r2SCAN, of the electrons alone run on Cs2BiBr5 (Pnma) finished: Δn = 0.159, RI = 1.949
r2SCAN, of the electrons alone, at long wavelengths run on NaBaOI (P4/nmm) finished: Δn = 0.008, RI = 2.048
r2SCAN, of the electrons alone, at long wavelengths run on Li2HgOBr2 (Cmc2_1) finished: Δn = 0.174, RI = 1.874
HSE06, of the electrons alone, at long wavelengths run on K2LiYF6 (Fm-3m) finished: Δn = 0.000, RI = 1.410
r2SCAN, of the electrons alone, at long wavelengths run on KLiPdAs2 (Cmcm) finished: Δn = 1.365, RI = 3.725
r2SCAN, of the electrons alone, at long wavelengths run on Zn2(NO3)Cl3 (C2) finished: Δn = 0.084, RI = 1.641
r2SCAN, of the electrons alone, at long wavelengths run on Tl2ThSnTe4 (Imma) finished: Δn = 0.116, RI = 3.547
r2SCAN, of the electrons alone, at long wavelengths run on Hg2Sn3S8 (C2/m) finished: Δn = 0.436, RI = 2.779
r2SCAN, of the electrons alone run on TlBiTe2 (thallium bismuth telluride) (R-3m) finished: Δn = 0.276, RI = 4.827
PBEsol+U, of the electrons alone, at long wavelengths run on CuBeF4 (Pnma) finished: Δn = 0.025, RI = 1.515
r2SCAN, of the electrons alone run on Tl2IBr (Fm-3m) finished: Δn = 0.000, RI = 2.469; vs measured: Tl2IBr (phase not stated): refractive index = 2.567 (at 589 nm)
r2SCAN, of the electrons alone, at long wavelengths run on BaMgSe2 (Cmc2_1) finished: Δn = 0.062, RI = 2.138
r2SCAN, of the electrons alone, at long wavelengths run on PbLa2S4 (Pnma) finished: Δn = 0.073, RI = 2.683
r2SCAN, of the electrons alone, at long wavelengths run on SnBrF (P4/nmm) finished: Δn = 0.368, RI = 2.384
HSE06, of the electrons alone, at long wavelengths run on wurtzite boron phosphide (P6_3mc) finished: Δn = 0.076, RI = 2.880; vs measured: BP (F-43m): refractive index = 3.34 (at 458 nm, 298 K, Brewster angle)
r2SCAN, of the electrons alone, at long wavelengths run on KLaS2 (potassium lanthanum sulfide) (P6_3/mmc) finished: Δn = 0.253, RI = 2.093
r2SCAN, of the electrons alone run on CsBa2Br4Cl (I4/mcm) finished: Δn = 0.044, RI = 1.769
HSE06, of the electrons alone, at long wavelengths run on Rb2GaCl7 (P2_1/m) finished: Δn = 0.246, RI = 1.565
r2SCAN, of the electrons alone, at long wavelengths run on SO3 (sulfur trioxide) (P2_1/c) finished: Δn = 0.115, RI = 1.572
r2SCAN, of the electrons alone, at long wavelengths run on Cu2ZnSiSe4 (copper zinc silicon selenide) (Pc) finished: Δn = 0.044, RI = 2.838
r2SCAN, of the electrons alone, at long wavelengths run on wurtzite lithium fluoride finished: Δn = 0.005, RI = 1.355; vs measured: LiF (Fm-3m): refractive index = 1.3943 (single crystal, at 589 nm)
HSE06, of the electrons alone, at long wavelengths run on BaCa2F6 (Immm) finished: Δn = 0.004, RI = 1.469
r2SCAN, of the electrons alone, at long wavelengths run on Li2SiS3 (Cmc2_1) finished: Δn = 0.094, RI = 2.023
r2SCAN, of the electrons alone, at long wavelengths run on CsYHgSe3 (Cmcm) finished: Δn = 0.436, RI = 2.370
HSE06, of the electrons alone, at long wavelengths run on Li2CaPbF6 (Fm-3m) finished: Δn = 0.000, RI = 1.669
r2SCAN, of the electrons alone, at long wavelengths run on LiHg2InTe4 (I-42m) finished: Δn = 0.010, RI = 3.014
HSE06, of the electrons alone, at long wavelengths run on post-perovskite calcium titanate (Cmcm) finished: Δn = 0.268, RI = 2.180; vs measured: CaTiO3 (perovskite, Pnma): refractive index = 2.34 (natural mineral); CaTiO3 (perovskite, orthorhombic, Pnma): size of the birefringence = 0.002 (single crystal, at 589 nm)
r2SCAN, of the electrons alone, at long wavelengths run on CuMg2SbS4 (R3m) finished: Δn = 0.244, RI = 3.031
r2SCAN, of the electrons alone run on TeCl2 (tellurium dichloride) (P2_1/m) finished: Δn = 1.095, RI = 2.770
HSE06, of the electrons alone, at long wavelengths run on Li2Be(CN2)2 (Ccce) finished: Δn = 0.477, RI = 1.700
r2SCAN, of the electrons alone, at long wavelengths run on YBi2O3Cl3 (P21/m) finished: Δn = 0.208, RI = 2.194
r2SCAN, of the electrons alone, at long wavelengths run on KNaBe2F6 (P-1) finished: Δn = 0.007, RI = 1.320